Simulation summary

[PBEsol+DMFT at 600 K with U = 2.3 eV, J = 0.9 eV and a fixed double counting, paramagnetic] orthorhombic V₅Cr in Cmmm, orthorhombic, u: 2.3, j: 0.9, double counting: fixed, bands: pbesol, kelvin: 600: paramagnet's gap by DMFT = 0.0 eV, mass enhancement by DMFT = 1.30, electronic heat capacity coefficient γ by DMFT, per formula unit = 28.2 mJ/(mol K²), paramagnet's largest lasting local moment along one axis by DMFT = 0.41 μB, largest instantaneous local moment along one axis by DMFT = 2.09 μB